Simulation summary

Gd2In2Se5S (Cm, No. 8); r2SCAN+D3(BJ); cell volume per atom 28.5 A^3/atom
full-Heusler TiNi2Sn; PBEsol+SOC; density of states within about 0.2 eV of the Fermi energy 0.660 states/eV per atom